Computed values

Task: estimate the r2SCAN result for NbW2MoSe8 in P3m1 (remark: doubtful: it includes the strain energy of another functional's geometry).
Answer: formation energy -0.71 eV atom⁻¹

Task: estimate the LDA+SOC result for HgPb4Se6Sn in P-3m1, no. 164 (remark: doubtful: it includes the strain energy of another functional's geometry).
Answer: formation energy -0.34 eV atom⁻¹